| Compound | System | Theory | Remark | Result |
|---|---|---|---|---|
| α-cristobalite SiO2(101) surface with 2.4 OSi(CH3)3 and 2.4 OH groups per nm² | C atom (in a molecule with no bond to the surface; bonded to H and 2 N; C-N 1.32 to 1.34 Å) of intact adsorbed 1,2,4-triazole, areal coverage of 0.61 per square nanometer | PBEsol ΔSCF on r2SCAN+rVV10 geometries | not checked against measurements; one of several forms of this termination | core-level C 1s binding-energy shift (relative to C bonded to H and 2 N in gaseous triazole, 1.32 and 1.34 Å from its heavy neighbours) -1.10 eV |
| Sn_n (n = 5) on O-precovered W(110) (½ ML O in threefold hollows, 2×1 periodicity) | putative global minimum, unreacted with the surface | r2SCAN+rVV10 | this method missed its lab check; a larger cell may hold a lower, longer shape; the flat form isn't level | ΔE for detaching one adatom to infinite separation on the surface 0.08 eV |
| Si–N bond cleavage in water of the SiON model cluster Si(OSiH3)3–NHSiH3 by F⁻ accompanied by NH4⁺ | associative mechanism, 3 additional explicit waters, preformed etchant complex at 1 mol/L | ωB97M-V/C-PCM//B3LYP-D4 | this method missed its lab check; ωB97M-V's Si-N barriers are far below those from measured etch rates | largest free energy barrier at 25 °C measured from the reactants or any preceding minimum 58.3 kJ mol⁻¹; log10(k_Eyring/s⁻¹) per bond at 25 °C with 1 mol/L pre-associated etchant 2.6 |
| amorphous In-Ga oxide (In:Ga = 3:1) | O atom (bonded to 4 In; 3.12 Å from the defect) at an O vacancy holding one H (charge +1; as H on metal; the missing O was bonded to 3 In and 1 Ga; nearest metals In at 2.1 Å, Ga at 2.2 Å, In at 2.2 Å, In at 2.5 Å and In at 3.4 Å) | HSE06 on r2SCAN geometries | such values missed their lab check; a learned potential made the glass | ¹⁷O NMR quadrupolar coupling parameter C_Q 2.81 MHz |
| interstitial nitrogen near the interface between amorphous Al2O3 and the underlying amorphous InGaZn4O7 | 1.7 Å past interface 1 into the amorphous InGaZn4O7, for q = +3 bound to 1 Al + 2 O, for q = -1 bound to 1 O + 3 Zn | r2SCAN meta-GGA | one site in one model; one charge is only metastable; the glass itself may hold the carrier; the same calculation in HSE06 missed its lab check | ε(0/-1) − E_VBM, a-InGaZn4O7 1.83 eV |
| S-decorated As vacancy near the Al2O3 interface on the As-terminated In0.5Ga0.5As(001) surface | 1.1 Å deep in In0.5Ga0.5As, interface 1, top As-terminated In0.5Ga0.5As(001)/Al2O3 interface | TASK | one site in one model; shallow levels aren't counted | lowest-energy charge state over the entire In0.5Ga0.5As bandgap 1 e |
| an extra Ni atom in amorphous SrTiO3 | charge 0, mean over cells' lowest sites | r2SCAN meta-GGA | this method missed its lab check; a learned potential made the glass | NN distance around Ni 1.80 Å |
| layer of atomic O on the N-terminated ε-TaN(10-11) surface | O at a coverage of 9.5 × 10¹⁸ atoms m⁻² | RPBE on rescaled rev-vdW-DF2 geometries | the same calculation in rev-vdW-DF2 missed its lab check on pure metals; the layer reconstructs the surface, and other reconstructions may be lower; metastable, as a structure with a displaced host atom lies lower | average O adsorption energy referenced to gaseous H2O less H2, negative if exothermic -1.03 eV |
| Zn_Si substitutional defect at the (011) twin boundary of MnP-type NiSi | areal solute density 1.51 atoms/nm² | RPBE | not checked against measurements; the solute's site lies off the boundary plane | energy of segregation from the same kind of site in bulk NiSi to the most stable site (negative if bound) 0.08 eV |
| isolated In adatom on the clean p(2×2) buckled-dimer Ge(100) surface | prior to any reaction with the substrate | HSE06+D3(BJ)//r2SCAN+rVV10 | the same calculation in r2SCAN+rVV10 missed its lab check | single-atom adsorption strength relative to the gas-phase atom (higher = more strongly bound) 2.43 eV |
| amorphous InGaZnO4 of low density (5.24 g/cm³) | Ga atom (bonded to 4 O; 3.90 Å from the defect) at an O vacancy with one H 3.7 Å away (charge -1; as H on metal; the missing O was bonded to 1 In and 2 Zn; the metals nearest to the vacant site are In at 1.7 Å, Zn at 1.8 Å, Zn at 1.9 Å, Zn at 2.5 Å and Zn at 3.2 Å) | r2SCAN meta-GGA | not checked against measurements; a learned potential made the glass; metals trap two of the electrons, and in HSE06 such forms are almost never as stable as charge +1; without the cell's charged background, about 0.2 eV higher per unit of positive charge; with the core hole its sign may differ | initial-state Ga 1s core-level shift (CLS) from the mean Ga binding energy in the defect-free film -0.08 eV; initial-state Ga 1s core-level shift (CLS) from the same atom's binding energy in the pristine structure -0.03 eV |
| the gas-phase protolysis Ta(CH3)3ClI + HI → Ta(CH3)3I2 + HCl | - | PBE0-D3(BJ)//ωB97X-D3(BJ) | the same calculation in ωB97M-V missed its lab check on transition metals' reaction enthalpies | Δ_rH(298 K) 18.2 kJ mol⁻¹ |